[rev-vdW-DF2] amorphous InGaZnO4 surface carrying 6.9 × 10¹⁴ OH/cm², band of the O-H stretch of hydrogen-bonded OH bonded to Ga and In (one mode per cell) at the reacting site before the step O-H* + HfCl4 → O-HfCl3* + HCl, 1.2 nm² cell (remark: one small patch, and a learned potential made the glass): d_avg of the bonds involved in the stretching mode = 0.995 angstrom
[rev-vdW-DF2] α-cristobalite SiO2(101) slab bearing 4.9 single silanols (≡Si-OH) per square nanometer of surface, band of the C-C stretch of CH3 bonded to C (mixed with the C-C stretch of CH bonded to two C and Ru; the higher in wavenumber of 2 such; one mode per cell) at the reacting site after the step O-H* + Ru(EtCp)(dmpd) → O-Ru(dmpd)* + EtCpH (dmpd = 2,4-dimethylpentadienyl), 1.6 nm² cell (remark: the product may have lower forms): d_avg of the bonds involved in the stretching mode = 1.507 angstrom
[r2SCAN+rVV10] β-phase Si3N4 (0001) surface with areal densities of 6.0 NH2/nm² and 6.0 NH/nm², band of the antisymmetric N-H stretch of weakly hydrogen-bonded NH2 bonded to Si (5 modes per cell) at the reacting site before the step Ru(dmbd)(CO)3 → Ru(dmbd)(CO)2* + CO (dmbd = 2,3-dimethylbutadiene), 1.5 nm² cell: d_avg of the bonds involved in the stretching mode = 1.011 angstrom, bond-parallel Cartesian force constant k∥ between the two bonded atoms = 41.8 eV/Å², hydrogen-to-nitrogen distance in the hydrogen bond = 2.24 angstrom
[PBEsol] otherwise H-covered Si(001)-2×1, with its top layer of Ge, band of the symmetric Ge-Si stretch of Si bonded to two Ge (one mode per cell) at the reacting site after the step SiH2* → Si* + H2(g) (bridging the two atoms of one dimer (Ge and Ge)), 2.4 nm² cell (remark: the product may have lower forms): d_avg of the bonds involved in the stretching mode = 2.342 angstrom